First-principles data

crystal, system, method, remark, result
reaction Ti(N(CH3)2)3(Cp)* → Ti(CH3NCH2)(N(CH3)2)2(Cp)* + H* on Si-terminated C54-TiSi2(111) precovered with 17.6 Ti per nm², lateral cell area: 1.82 nm², harmonic transition-state theory on RPBE//rev-vdW-DF2, "the program warned about an electronic state; may be too fast, as any rise to the separated fragments isn't counted", log10 of the probability of reaction per surface impingement from the gas at 300 °C -2.2
the reaction CH3CH* → CH3C* + H* on Al/Cu-terminated η2-CuAl(001) (axes b < c < a), -, RPBE//rev-vdW-DF2, -, activation barrier relative to the adsorbed reactant 1.78 eV